Calculated properties

r2SCAN+rVV10 run on Li₂PaBr₆ in No. 58 finished: computed bandgap energy = 1.24 eV
G0W0 with spin-orbit coupling run on chalcopyrite LiAlTe₂ finished: computed bandgap energy = 3.53 eV
HSE06 run on BaGa2ZrO6 in P-1 finished: computed bandgap energy = 5.46 eV
HSE06 run on CaPbO3 in Pnma finished: computed bandgap energy = 1.76 eV